At the r2SCAN+D4 level, Li4SeBr2 [R3m, rhombohedral] shows a crystallographic density Dx of 3.02 g cm⁻³ and a decomposition energy (negative if stable) of 56 meV/atom.

According to DFT-LDA, KLiSeO3 [Cc] has a crystallographic density Dx of 3.03 g cm⁻³.

At the r2SCAN meta-GGA level, HgPbP14 [Pnma] shows a crystallographic density Dx of 3.87 g cm⁻³ and a cohesive energy of 3.23 eV atom⁻¹.

At the r2SCAN meta-GGA level, OsSb2 [I4/mcm, tetragonal] shows a crystallographic density Dx of 11.76 g cm⁻³, a decomposition energy (negative if stable) of 411 meV/atom, a cohesive energy of 4.05 eV atom⁻¹ and a density of states at the Fermi energy of 0.45 per eV per atom. In experiments on OsSb2 (loellingite, Pnnm), the density is 11.45 g/cm³.

At the r2SCAN meta-GGA level, PdH [P63/mmc, hexagonal] shows a crystallographic density Dx of 10.37 g cm⁻³, a decomposition energy (negative if stable) of 50 meV/atom, a cohesive energy of 3.26 eV atom⁻¹ and a density of states at the Fermi energy of 0.25 per eV per atom. When PdH (Fm-3m) is measured, the cohesive energy is 3.29 eV per atom.

According to r2SCAN+rVV10, CuI [P4/nmm, tetragonal] has a crystallographic density Dx of 6.06 g cm⁻³, a decomposition energy (negative if stable) of 27 meV/atom and a cohesive energy of 2.96 eV atom⁻¹. In the lab, CuI (F-43m) shows a cohesive energy of 2.66 eV per atom (heats of formation). In the lab, CuI (phase not stated) shows a density of 5.67 g/cm³ (cubic crystals).

At the r2SCAN meta-GGA level, ScNi [Pm-3m] shows a crystallographic density Dx of 5.53 g cm⁻³, a decomposition energy (negative if stable) of -48 meV/atom, a cohesive energy of 4.81 eV atom⁻¹ and a density of states at the Fermi energy of 0.65 per eV per atom.

At the r2SCAN+rVV10 level, rock-salt KBr [Fm-3m] shows a crystallographic density Dx of 2.83 g cm⁻³, a decomposition energy (negative if stable) of -303 meV/atom and a cohesive energy of 3.18 eV atom⁻¹. Experiment gives it a density of 2.75 g/cm³ (cubic, specific gravity) and a cohesive energy of 3.12 eV per atom (NaCl structure).

At the r2SCAN+D4 level, AsTeI [P3m1] shows a crystallographic density Dx of 5.65 g cm⁻³ and a decomposition energy (negative if stable) of -26 meV/atom.

According to r2SCAN meta-GGA, Tl2Ba2Si2O7 [R-3m] has a crystallographic density Dx of 5.21 g cm⁻³, a decomposition energy (negative if stable) of 207 meV/atom and a cohesive energy of 5.34 eV atom⁻¹.

At the r2SCAN+rVV10 level, Cs2RhTlH6 [Fm-3m] shows a crystallographic density Dx of 5.89 g cm⁻³, a decomposition energy (negative if stable) of 41 meV/atom and a cohesive energy of 2.64 eV atom⁻¹.

At the DFT (PBE) level, LiCuSn [P63/mmc, hexagonal] shows a crystallographic density Dx of 6.07 g cm⁻³, a decomposition energy (negative if stable) of 36 meV/atom, a cohesive energy of 2.99 eV atom⁻¹ and a density of states at the Fermi energy of 0.28 per eV per atom.